{"compound": "La4Pt4SbP3", "space_group": "Imm2", "system": "at the lattice parameters of La4Pt4SbAs3", "method": "DFT-LDA", "DOS near E_F (about ±0.4 eV) [states/eV per atom]": 0.410}
{"compound": "Ti2MoAlC2", "space_group": "P63mc", "method": "r2SCAN meta-GGA", "DOS near E_F (about ±0.4 eV) [states/eV per atom]": 0.338}
{"compound": "Ta3NbS8", "space_group": "R-3m", "system": "at the lattice parameters of Ta3NbSe8", "method": "BEEF-vdW", "DOS near E_F (about ±0.4 eV) [states/eV per atom]": 0.569}
{"compound": "PdAuZn10", "space_group": "C2/m", "method": "r2SCAN meta-GGA", "DOS near E_F (about ±0.4 eV) [states/eV per atom]": 0.210}
{"compound": "YRh2Ga2", "space_group": "Fmmm", "method": "vdW-DF2", "DOS near E_F (about ±0.4 eV) [states/eV per atom]": 0.533}
{"compound": "Sr2Ni2Ru2Si3Ge", "space_group": "C2", "method": "rSCAN", "DOS near E_F (about ±0.4 eV) [states/eV per atom]": 0.395}
{"compound": "Ta3WV4Ge4", "space_group": "I4mm", "method": "r2SCAN meta-GGA", "DOS near E_F (about ±0.4 eV) [states/eV per atom]": 0.587, "highest Gamma-point phonon wavenumber of the calculated cell [1/cm]": 328.9}
{"compound": "Ta2W2S7Se", "space_group": "P3m1", "method": "r2SCAN+rVV10", "DOS near E_F (about ±0.4 eV) [states/eV per atom]": 0.416}